Formula & System & Theory & Remark & Result \\
\hline
reaction Rh(EtCp)(CO)2* + O* → Rh(cyclo[C(CHCH3)CHCHCHCH])(CO)2* + OH* on Rh(111) precovered with 7.6 O per nm² & simulation cell of 1.57 nm² in the surface plane & harmonic transition-state theory on RPBE//rev-vdW-DF2 & the layer rearranges into a higher form than its reference, and a lower one may exist; the layer has a lower arrangement that the search missed; the search may have missed a lower arrangement of the layer; may be too fast, as any rise to the separated fragments isn't counted & log10 of the forward rate constant in s⁻¹ (200 °C, per site at unit coverages) 2.7; log10 of the forward rate constant in s⁻¹ (300 °C, per site at unit coverages) 4.4; log10 of the forward rate constant in s⁻¹ (400 °C, per site at unit coverages) 5.6 \\
HCOOH* → COOH* + H* on Mo(110) precovered with 5.3 I/nm² & simulation cell of 1.12 nm² in the surface plane & harmonic transition-state theory on optB88-vdW//rev-vdW-DF2 & the same calculation in rev-vdW-DF2 missed its lab check on clean surfaces' barriers; the barrier may be too high, as the path starts above the reactants' lowest state; the layer rearranges into a higher form than its reference, and a lower one may exist & log10 of the forward rate constant in s⁻¹ (200 °C) 10.1; log10 of the forward rate constant in s⁻¹ (300 °C) 10.7; log10 of the forward rate constant in s⁻¹ (400 °C) 11.1; log10 of the backward rate constant in s⁻¹ (300 °C, per site at unit coverages) 4.9 \\
cleavage of HCHO* into HCO* and H* on the (111) face of iridium predosed with 2.5 Me-amd per square nanometre & 1.61 nm² cell, Me-amd: N,N'-dimethylacetamidinate & harmonic transition-state theory on rev-vdW-DF2 & this method missed its lab check on clean surfaces' barriers & log10 of the forward rate constant in s⁻¹ (200 °C) 11.8; log10 of the forward rate constant in s⁻¹ (300 °C) 11.9; log10 of the forward rate constant in s⁻¹ (400 °C) 12.0; log10 of the backward rate constant in s⁻¹ (300 °C, per site at unit coverages) 6.1 \\
the reaction Ru(cymene)(chd)* → Ru(cymene)* + chd* on Ru(10-15) precovered with 5.9 NH per nm² & 1.69 nm² cell, chd: 1,3-cyclohexadiene, cymene: p-cymene & harmonic transition-state theory on optB88-vdW//rev-vdW-DF2 & the same calculation in rev-vdW-DF2 missed its lab check on clean surfaces' barriers; the layer rearranges into a higher form than its reference, and a lower one may exist; an adsorbate's ring lies on the surface, and has nearly left its metal; an adsorbed state may be short-lived; the search may have missed a lower arrangement of the layer; may be too fast, as any rise to the separated fragments isn't counted & log10 of the forward rate constant in s⁻¹ (200 °C) 11.8; log10 of the forward rate constant in s⁻¹ (300 °C) 12.1; log10 of the forward rate constant in s⁻¹ (400 °C) 12.3 \\